Calculations on the reaction [Hf(OH)4(H2O)2] + NCS⁻ + H⁺ ⇌ [Hf(NCS)(OH)3(H2O)2] + H2O in aqueous solution (ligand, in any protonation state: thiocyanate) with ωB97M-V/SMD//B3LYP-D4 with 12 explicit outer waters (remark: not checked against measurements, and ωB97M-V/SMD's mean absolute error on binding constants is 1.8 log units) yield a log10 of the equilibrium constant at 25 °C of 6.3 and a standard Gibbs energy of reaction at 25 °C of -36.2 kJ/mol.
With r2SCAN, we obtain for a Ga atom (neighbours O at 1.83, 1.83 and 1.89 Å; nearest metal Ga at 3.03 Å; 1.91 Å from the defect) with the most spin in its sphere at an O vacancy (charge +1; the missing O was bonded to 3 Ga; nearest metals Ga at 1.8 Å, Ga at 1.9 Å, Ga at 2.5 Å, Zn at 3.1 Å and Ga at 3.4 Å) in amorphous Ga-Zn-O with Ga:Zn = 5:1 (remark: a learned potential made the glass; this form is never the stable one in HSE06) a net s spin on the atom (in its PAW sphere) of 0.100 electrons, a net p spin on the atom (in its PAW sphere) of 0.104 electrons and a net d spin on the atom (in its PAW sphere) of 0.007 electrons.
Calculations on a vacuum-separated ZrO2 (011) slab containing 8 cation planes and constructed from the non-centrosymmetric orthorhombic structure (space group Pca2_1) (in-plane lattice biaxially strained by -1.5%, c is the polar axis, negative face decorated with H⁺ and positive face with OH⁻, each at 1 per 37 Å²) with r2SCAN+rVV10 (remark: not checked against measurements) yield a mean bond length of O bound to 2 cations (at the polarization's positive face) of 1.98 Å, a mean Bader charge of O bound to 2 cations (at the polarization's positive face) of -1.26 e, a mean bond length of O bound to 3 cations (at the polarization's positive face) of 2.10 Å, a mean Bader charge of O bound to 3 cations (at the polarization's positive face) of -1.30 e, a mean bond length of OH bound to 1 cation (at the polarization's positive face) of 1.94 Å and a mean Bader charge of OH bound to 1 cation (at the polarization's positive face) of -0.64 e.
With PBEsol, we obtain for Ti4/Ir(111) (lowest-energy isomer identified, without surface reaction) (remark: the same calculation in r2SCAN+rVV10 missed its lab check) a binding energy per atom against isolated adatoms (positive if bound) of -0.40 eV, an energy to detach one atom as an isolated adatom of -0.68 eV, an energy per atom relative to the bulk metal of -0.96 eV, a binding energy per atom against free atoms (positive if bound) of 6.78 eV and an energy to split into adsorbed clusters of 2 and 2 atoms of -0.75 eV.
With harmonic transition-state theory on RPBE//rev-vdW-DF2, we obtain for the reaction RuCl* → Ru* + Cl* on Ru/Si-terminated CsCl-type RuSi(110) a log10 of the forward rate constant in s⁻¹ (200 °C) of 2.3, a log10 of the forward rate constant in s⁻¹ (300 °C) of 4.1, a log10 of the forward rate constant in s⁻¹ (400 °C) of 5.4 and a log10 of the backward rate constant in s⁻¹ (300 °C, per site at unit coverages) of 12.3.
With r2SCAN on HSE06 geometries, we obtain for a complex of a vacant gallium site and a fluorine-for-nitrogen substitution in gallium nitride (charge 0, spin 1/2, about C1 symmetry, nucleus: F with 3 Ga at 2.06 to 2.11 Å, part of the defect, 3.62 Å from the atom with the most spin) (remark: in a test radical the isotropic part was over 25% off the all-electron value) an isotropic ¹⁹F hyperfine coupling a of -5.78 MHz and an axial ¹⁹F hyperfine coupling b (A∥ = a + 2b) of 1.52 MHz.
Calculations on the elementary step MoO(OH)I2* + H* → MoOI2* + H2O* on Mo(111) with RPBE//rev-vdW-DF2 (remark: the barrier may be far too high, as the path may not begin at the reactant's lowest pose; probably too high; only an estimate, as no saddle converged) yield an activation barrier from the separately adsorbed reactants of 2.53 eV.
Calculations on the asymmetric 10.9° tilt grain boundary about [0001], (1 -2 1 0)/(1 -3 2 0) in hcp Ru with r2SCAN (remark: not checked against measurements; a lower structure may exist) yield a grain boundary energy of 1.56 J/m².